{"formula": "SnSi3Ge4", "sg": "Cm", "case": "neutral Ge vacancy (site 8 of 8), 48-atom cell", "xc": "vdW-DF-cx", "net spin moment of the cell [μB]": 0.002, "largest spin moment on one atom [μB]": 0.000}
{"formula": "diamond-cubic Ge", "sg": "Fd-3m", "case": "(001) surface, 9.9 Å film, hydrogen-capped", "xc": "GGA-PBEsol", "surface energy relative to the bulk and H2 molecules [J/m²]": 0.601}
{"formula": "ordered Cd0.5Hg0.5Te(11-20)", "sg": "P3m1", "case": "film thickness 9.2 Å", "xc": "r²SCAN", "ionization energy [eV]": 5.42}
{"formula": "ZnMn", "sg": "Pm-3m", "case": "neutral manganese-on-zinc antisite, 32-atom supercell, Mn-rich conditions", "xc": "WC", "remark": "doubtful: it includes the strain energy of another functional's geometry", "formation energy [eV]": 0.50}
{"formula": "MoSTe", "sg": "Cm", "xc": "PBE+D3(BJ)", "formation energy [eV/atom]": -0.61}
{"formula": "SnAlSrH(11-20)", "sg": "P3m1", "case": "film thickness 6.7 Å", "xc": "HSE", "ionization energy [eV]": 4.13}
{"formula": "FeRb4SbCl12", "sg": "P4/mmm", "case": "neutral native antimony interstitial, 36-atom supercell", "xc": "GGA-PBE", "largest shift of a host atom [Å]": 0.767}
{"formula": "HfSSe", "sg": "P-3m1", "case": "two-dimensional structure, 1L", "xc": "PBE+D3(BJ)", "theoretical band gap [eV]": 0.73}
{"formula": "Bi2SnTe4", "case": "substitutional iodine on the tellurium site (6-fold site) in a sheet, 25% I doping", "xc": "GGA-PBEsol", "lattice constant a [Å]": 4.503, "height between the outermost atoms [Å]": 11.09, "mean distance from the doped site to its 6 nearest neighbours [Å]": 3.400, "change in area per atom [%]": 6.479}
{"formula": "CdKCl3(010)", "sg": "Pnma", "case": "film thickness 6.1 Å", "xc": "GGA-PBE", "ionization energy [eV]": 7.22}
{"formula": "Sn3GeO8", "sg": "Pmmm", "case": "Bi substituting for Sn (site 3 of 3), 1 in 6", "xc": "PBE+D3(BJ)", "remark": "doubtful: the moment doesn't fit the electron count, so bands are partly filled on this k-mesh", "net spin moment of the cell [μB]": 0.555, "largest spin moment on one atom [μB]": 0.110}
{"formula": "Sn4Ge3Si5", "sg": "Cm", "case": "neutral vacant silicon site (site 1 of 5), 36-atom supercell", "xc": "GGA-PBEsol", "remark": "doubtful", "net spin moment of the cell [μB]": 0.147, "largest spin moment on one atom [μB]": 0.013}